Calculated properties

With RPBE, we obtain for diffusion of the Al vacancy along the coincidence interface of Al-terminated θ-CuAl2(001) with O-terminated α-quartz SiO2(0001) (matched at 3:5 surface cells, rotated by 15°, SiO2 strained by 3.5% and -0.4%) (remark: the same calculation in r2SCAN missed its lab check; an idealized interface; may depend on the cell's width) a defect segregation energy, E_seg, from the CuAl₂ bulk to the boundary (negative for attraction) of -1.46 eV.
With DFT-r2SCAN, we obtain for diffusion of the Cu vacancy along the metastable form of the coincidence interface of Al-terminated θ-CuAl2(001) with Ta-terminated WC-type TaN(0001) (lattices matched 3:15 by surface cells, in-plane rotation 15°, TaN lattice strained to fit by 0.1% and -3.7%) (remark: this method missed its lab check; an idealized interface; the clean interface may be only metastable) a defect segregation energy, E_seg, from the CuAl₂ bulk to the boundary (negative for attraction) of -1.12 eV.